1. CMo [#187], Sn incorporated on the C sublattice, rich limits set by the pure elements or spontaneous vacancies, ignoring other compounds: r²SCAN (remark: not checked against measurements) Sn impurity formation energy in the Mo-rich limit, referenced to bulk Sn 7.95 eV, Sn impurity formation energy in the C-rich limit, referenced to bulk Sn 8.38 eV
2. Pt interstitial in a-HfO2, charge -1, Fermi level at mid-gap, mean over cells' lowest sites: DD-PBE0 on r2SCAN geometries (remark: not checked against measurements; a learned potential made the glass; the glass settled further in some cells) dissolution energy with respect to a free Pt atom -1.01 eV
3. Os [#194], substitutional Rh: r²SCAN (remark: not checked against measurements) solution energy of Rh relative to bulk Rh 0.14 eV
4. Mo3Al [Pm-3n], Zr on Al's site, rich limits set by the pure elements or spontaneous vacancies, ignoring other compounds: optB86b-vdW on r2SCAN geometries (remark: not checked against measurements) Zr impurity formation energy in the Mo-rich limit, referenced to bulk Zr 0.96 eV, Zr impurity formation energy in the Al-rich limit, referenced to bulk Zr 1.87 eV
5. MoP [#187], interstitial Cd: optB86b-vdW on r2SCAN geometries (remark: not checked against measurements; it pushes an atom of P off its site) solution energy of Cd relative to bulk Cd 7.77 eV
6. RuSi [#221], Mo incorporated on the Si sublattice, rich limits set by the pure elements or spontaneous vacancies, ignoring other compounds: optB86b-vdW on r2SCAN geometries (remark: not checked against measurements) Mo impurity formation energy in the Ru-rich limit, referenced to bulk Mo 1.95 eV, Mo impurity formation energy in the Si-rich limit, referenced to bulk Mo 2.56 eV
7. Zr interstitial in a-Ir45Ta55, relaxed from the largest voids, mean over sites: PBEsol on r2SCAN geometries (remark: not checked against measurements; a learned potential made the glass) solution energy relative to bulk Zr 0.16 eV, saddle-point solution energy of the lowest-barrier hop vs. bulk Zr 1.61 eV
8. Mo3Si [Pm-3n], Sb on Si's site, rich limits set by the pure elements or spontaneous vacancies, ignoring other compounds: RPBE on r2SCAN geometries (remark: not checked against measurements) Sb impurity formation energy in the Mo-rich limit, referenced to bulk Sb 0.73 eV, Sb impurity formation energy in the Si-rich limit, referenced to bulk Sb 1.96 eV
9. WC [P-6m2], interstitial B, most stable site, B next to 3 C, B taken from B2H6 with release of H2: r2SCAN+rVV10 on rescaled r2SCAN geometries (remark: not checked against measurements) solution energy E_sol excluding zero-point energy 0.84 eV, solution energy including r2SCAN zero-point energy 0.53 eV
10. an extra Mo atom in hydrogenated amorphous silicon carbonitride (SiCN:H) with 21% H, charge +2, Fermi level at mid-gap, mean over cells' lowest sites: r2SCAN+rVV10 on r2SCAN geometries (remark: not checked against measurements; the glass is a bond-switching model; the guest binds to a flaw of the glass in some cells; the glass settled further in some cells) solution energy relative to bulk Mo 3.16 eV, dissolution energy with respect to a free Mo atom -2.82 eV
11. an extra Sb atom in amorphous Ni50Zr50, relaxed from the largest voids, mean over sites: RPBE on r2SCAN geometries (remark: not checked against measurements; a learned potential made the glass) solution energy relative to bulk Sb -0.43 eV, saddle-point solution energy of the lowest-barrier hop vs. bulk Sb 0.51 eV
12. one additional Ni atom in normal-density a-SiO2 (bond-switching model), charge +2, Fermi level at mid-gap, mean over cells' lowest sites: PBEsol on r2SCAN geometries (remark: not checked against measurements; the glass is a bond-switching model) solution energy relative to bulk Ni 5.03 eV, dissolution energy with respect to a free Ni atom -0.43 eV
13. CoSi2 [#225], Bi incorporated on the Si sublattice: r²SCAN (remark: not checked against measurements) solution energy of Bi relative to bulk Bi and bulk Si 3.46 eV
14. NbN [P-6m2], Re on Nb's site, rich limits set by the pure elements or spontaneous vacancies, ignoring other compounds: RPBE on r2SCAN geometries (remark: not checked against measurements) Re impurity formation energy in the Nb-rich limit, referenced to bulk Re 2.69 eV, Re impurity formation energy in the N-rich limit, referenced to bulk Re 0.78 eV
15. NTa2 [#162], V_N–P complex, the lowest of the inequivalent N sites, P next to 6 Ta, including the vacancy's formation, P taken from P2 gas, removed N referred to the pure element: r²SCAN (remark: not checked against measurements) solution energy E_sol excluding zero-point energy 2.35 eV, ZPE-corrected solution energy 2.41 eV
16. CHf [#225], Cr incorporated on the Hf sublattice, rich limits set by the pure elements or spontaneous vacancies, ignoring other compounds: r²SCAN (remark: not checked against measurements) Cr impurity formation energy in the Hf-rich limit, referenced to bulk Cr 2.61 eV, Cr impurity formation energy in the C-rich limit, referenced to bulk Cr 1.17 eV
17. Sn interstitial in a-HfO2, charge +2, Fermi level at mid-gap, mean over cells' lowest sites: DD-PBE0 on r2SCAN geometries (remark: not checked against measurements; a learned potential made the glass; the glass settled further in some cells) dissolution energy with respect to a free Sn atom -2.46 eV
18. CTa2 [#164], V_C–F complex, F next to 6 Ta, including the vacancy's formation, F taken from F2 gas, removed C referred to the pure element: PBEsol on rescaled r2SCAN geometries (remark: not checked against measurements) solution energy E_sol excluding zero-point energy 1.42 eV, solution energy including r2SCAN zero-point energy 1.44 eV
19. Si2Ta [#180], Pd incorporated on the Ta sublattice: r²SCAN (remark: not checked against measurements) solution energy of Pd relative to bulk Pd and bulk Ta 2.15 eV
20. Ni2Al3 [P-3m1], Mo on Al's site, the lowest of the inequivalent sites: optB86b-vdW on r2SCAN geometries (remark: not checked against measurements) solution energy of Mo relative to bulk Mo and bulk Al 2.38 eV
21. AlNTi2 [#194], V_Ti–F complex, F next to 1 Al and 2 Ti, including the vacancy's formation, F taken from HF with release of H2, removed Ti referred to the pure element: r²SCAN (remark: not checked against measurements) solution energy E_sol excluding zero-point energy 2.80 eV, ZPE-corrected solution energy 2.76 eV
22. B2Hf [#191], V_B–H complex, H next to 1 B, including the vacancy's formation, H taken from H2 gas, removed B referred to the pure element: r2SCAN+rVV10 on rescaled r2SCAN geometries (remark: not checked against measurements) solution energy E_sol excluding zero-point energy 2.70 eV, solution energy including r2SCAN zero-point energy 2.75 eV
23. B2Ta [#191], La incorporated on the Ta sublattice: RPBE on r2SCAN geometries (remark: not checked against measurements) solution energy of La relative to bulk La and bulk Ta 3.20 eV
24. Co interstitial in a-Al2SiO5, charge -1, Fermi level at mid-gap, mean over cells' lowest sites: HSE06 on r2SCAN geometries (remark: not checked against measurements; a learned potential made the glass) dissolution energy with respect to a free Co atom 0.18 eV